Calculated properties

tetragonal ScZr<sub>2</sub>HgN in P4/mmm, no. 123 by PET-OMat-S (machine-learned potential) => bulk modulus 133 GPa
BaSrCdBr6 in Imm2 by vdW-DF2 => lowest optical phonon at the zone centre (negative if imaginary) -42.47 cm⁻¹
tetragonal BaMgSbF in P4/nmm, no. 129 by SCAN => calculated smallest direct gap 1.512 eV
orthorhombic WAlO<sub>4</sub> in Cmmm, no. 65, -3% uniaxial strain parallel to [001] by HSE06 => density of states within about 0.2 eV of the Fermi level 0.058 states/eV per atom, energy relative to the unstrained cell 11.99 meV/atom, uniaxial stress, positive in tension -13.35 GPa